| compound | functional | result |
|---|---|---|
| Langmuir–Hinshelwood step cyclo[C(CH2CH3)(O)CHCHCHCHCH](a) + O(a) → cyclo[C(CH2CH3)(O)CCHCHCHCH](a) + OH(a) over Mo(321) | rev-vdW-DF2 | C-H distance in the transition state (breaking bond) 1.56 Å; H-O distance in the transition state (forming bond) 1.18 Å; magnitude of the transition state's imaginary frequency (rigid slab) 1365 cm-1; net Bader charge on the adsorbate in the transition state -2.34 e; zero-point correction to the forward barrier -0.12 eV |
| decomposition of surface-bound CH3C to surface-bound CH2C and hydrogen adatom on Ru(10-11) | rev-vdW-DF2 | C-H distance in the transition state (breaking bond) 1.66 Å; magnitude of the transition state's imaginary frequency (rigid slab) 804 cm-1; net Bader charge on the adsorbate in the transition state -0.58 e; zero-point correction to the forward barrier -0.13 eV |
| CCH2CH2C + O → CCH2CHC + OH reaction with all species adsorbed on Ir(211) | rev-vdW-DF2 | C-H distance in the transition state (breaking bond) 1.50 Å; H-O distance in the transition state (forming bond) 1.17 Å; magnitude of the transition state's imaginary frequency (rigid slab) 1338 cm-1; net Bader charge on the adsorbate in the transition state -1.02 e; zero-point correction to the forward barrier -0.17 eV |
| decomposition of surface-bound CH3CHCHC to surface-bound CH2CHCHC and hydrogen adatom on Rh(111) | rev-vdW-DF2 | C-H distance in the transition state (breaking bond) 1.16 Å; magnitude of the transition state's imaginary frequency (rigid slab) 171 cm-1; net Bader charge on the adsorbate in the transition state -0.30 e; zero-point correction to the forward barrier -0.05 eV |